| Formula | Space group | System | Method | Result |
|---|---|---|---|---|
| BaCuAs | P63/mmc | neutral F interstitial, 24-atom cell | DFT (r2SCAN) | density of states within about 0.4 eV of the Fermi energy 0.186 states/eV per atom |
| Zr8C5N3 | R-3m | B substituting for N, 1 in 6 | SevenNet-l3i5 (machine-learned potential) | substitution energy 2.49 eV |